First-principles data

We ran r²SCAN and PBEsol+U on La4VOSe6 (space group #186) and found that its elastic constant C11 is 112 GPa, its elastic constant C12 is 54.8 GPa, its elastic constant C13 is 44.1 GPa, its elastic constant C33 is 123 GPa and its elastic constant C44 is 34.3 GPa.
We ran r²SCAN on SrCaAl4O8 (space group #44) and found that its elastic constant C44 is 60.1 GPa, its elastic constant C55 is 50.4 GPa and its elastic constant C66 is 43.7 GPa.